Simulation summary

With r²SCAN+rVV10, we obtain for Ge2Sn2S3Te [Amm2] a lowest zone-center optical phonon frequency (negative if imaginary) of -164.6 1/cm.
Calculations on ZnHg3Te4 [R3m] with MACE-MPA-0 (machine-learned potential) yield a ΔEf of -0.25 eV/atom.
With N12-SX, we obtain for Ge [P43212] a calculated band-gap energy of 0.96 eV.
Calculations on AlAuS₂ [I4̄2d] with HSE06 yield a mass per unit volume of 5.721 g/cm^3, a nearest-neighbor distance averaged over all atoms of 2.329 angstrom, a unit-cell parameter a of 5.622 angstrom, a lattice constant c of 10.58 angstrom and an average S-site bond length (4 nearest neighbors) of 2.394 angstrom.
With r²SCAN, we obtain for As₂Ca₄HI [R3̄m] a CBM effective mass of 0.58 m_e.
With optB88-vdW, we obtain for InRbS₄Y₂ [P6̄m2] (under biaxial strain of -1% in the (112̄0) plane) an atomic volume of 26.0 A^3/atom.
Calculations on GeLa₂Ru₂Si [P4mm] (under an applied pressure of 4 GPa) with PBEsol yield a unit-cell parameter a of 4.206 angstrom, a lattice constant c of 6.829 angstrom, a mass per unit volume of 7.980 g/cm^3 and a nearest-neighbor distance averaged over all atoms of 2.629 angstrom.
Calculations on Al₃CoTa₂ [R3̄m] with rVV10 yield an atomic volume of 14.9 A^3/atom.
With HISS, we obtain for AuRh₃Zn₂ [P4/mmm] an atomic volume of 14.1 A^3/atom.
With HSE06, we obtain for ClHORb₂ [P2₁/m] a ΔEf of -1.62 eV/atom.
With HSE06, we obtain for Si3Ge2Sn [I-4m2] (-2.4% uniaxial strain along [001]) a calculated Eg (direct) of 0.700 eV, a strain energy of 4.386 meV per atom and a uniaxial stress (tension positive) of -2.478 GPa.
Calculations on Mn2FeGa [P4/mmm] with r²SCAN (remark: doubtful: it relaxed to a cell whose proportions differ from the given one's by over 8%) yield an elastic stiffness coefficient c12 of 95.38 GPa, an elastic stiffness coefficient c13 of 105.5 GPa, an elastic stiffness coefficient c33 of 166.7 GPa, an elastic stiffness coefficient c44 of 120.0 GPa, a maximum local spin moment of 3.475 Bohr magnetons and a Poisson's ratio (Hill) of 0.258.